Simulation summary

## amorphous In-Ga-Zn-O (In:Ga:Zn = 2:1:3), O atom (bonded to 1 In and 3 Zn; 3.36 Å from the defect) at an O vacancy (charge +2; the missing O was bonded to 1 Ga and 3 Zn; nearest metals Zn at 2.2 Å, Ga at 2.2 Å, Zn at 2.2 Å, Zn at 2.6 Å and Ga at 3.2 Å)
HSE06 on r2SCAN geometries results
remark: such values missed their lab check; a learned potential made the glass; includes a lasting rearrangement of the glass
¹⁷O QCC (C_Q): -2.06 MHz

## amorphous In-Zn-O with In:Zn = 2:1, O atom (bonded to 4 In at 2.11 to 2.33 Å), pristine, quenched model 3
HSE06 on r2SCAN geometries results
remark: such values missed their lab check; a learned potential made the glass; the sign means little, as η is near 1
¹⁷O QCC (C_Q): 2.39 MHz

## amorphous In-Ga-O with In:Ga = 1:2, O atom (bonded to 1 In and 2 Ga; 2.57 Å from the defect) at interstitial H (charge -1; as a hydroxyl; nearest metals Ga at 2.5 Å, In at 2.7 Å, Ga at 3.1 Å, In at 3.2 Å and Ga at 3.2 Å)
DFT (r2SCAN) results
remark: such values missed their lab check; a learned potential made the glass; the structure isn't a minimum in HSE06; metals trap two of the electrons, and in HSE06 such forms are almost never as stable as charge +1; includes a lasting rearrangement of the glass
¹⁷O QCC (C_Q): 5.14 MHz
ηQ: 0.28

## amorphous In-Ga-Zn-O (In:Ga:Zn = 5:1:6), O atom (bonded to 3 In and 1 Zn; to 4 In and 1 Zn without the defect; 2.77 Å from the defect) at an O vacancy holding one H (charge -1; as H on metal; the missing O was bonded to 4 In; nearest metals In at 1.5 Å, In at 2.1 Å, In at 2.2 Å, In at 2.5 Å and Zn at 3.7 Å)
HSE06 on r2SCAN geometries results
remark: such values missed their lab check; a learned potential made the glass; it may ionize in a larger cell; metals trap two of the electrons, and in HSE06 such forms are almost never as stable as charge +1
¹⁷O QCC (C_Q): 2.33 MHz

## amorphous Ga-Zn-O with Ga:Zn = 2:1, O atom (bonded to 2 Ga and 1 Zn; 3.59 Å from the defect) at an O vacancy (charge +2; the missing O was bonded to 2 Ga and 2 Zn; nearest metals Ga at 2.1 Å, Zn at 2.2 Å, Ga at 2.4 Å, Ga at 3.5 Å and Zn at 3.5 Å)
LAK on r2SCAN geometries results
remark: such values missed their lab check; a learned potential made the glass; includes a lasting rearrangement of the glass
¹⁷O QCC (C_Q): 4.88 MHz

## amorphous Ga-Zn-O with Ga:Zn = 1:2, O atom (bonded to 1 Ga and 3 Zn; to 1 Ga and 2 Zn without the defect; 3.91 Å from the defect) at an O vacancy (charge +2; the missing O was bonded to 1 Ga and 2 Zn; nearest metals Zn at 1.9 Å, Ga at 2.2 Å, Zn at 2.6 Å, Ga at 3.2 Å and Ga at 3.9 Å)
HSE06 on r2SCAN geometries results
remark: such values missed their lab check; a learned potential made the glass; includes a lasting rearrangement of the glass
¹⁷O QCC (C_Q): -3.12 MHz

## non-crystalline Ga2O3, O atom (bonded to 3 Ga; 3.12 Å from the defect) at interstitial H (charge -1; as H on metal; nearest metals Ga at 1.5 Å, Ga at 2.5 Å, Ga at 2.8 Å, Ga at 3.0 Å and Ga at 3.2 Å)
LAK on r2SCAN geometries results
remark: such values missed their lab check; a learned potential made the glass; usually not the lowest form at this charge; includes a lasting rearrangement of the glass
¹⁷O QCC (C_Q): 4.57 MHz

## amorphous In-Ga-O with In:Ga = 1:5, O atom (bonded to 2 In and 2 Ga; 3.34 Å from the defect) at an O vacancy holding one H (charge +1; as H on metal; the missing O was bonded to 3 Ga; nearest metals Ga at 1.7 Å, Ga at 2.1 Å, Ga at 2.2 Å, Ga at 3.4 Å and Ga at 3.6 Å)
HSE06 on r2SCAN geometries results
remark: such values missed their lab check; a learned potential made the glass; the structure isn't a minimum in HSE06
¹⁷O QCC (C_Q): -2.48 MHz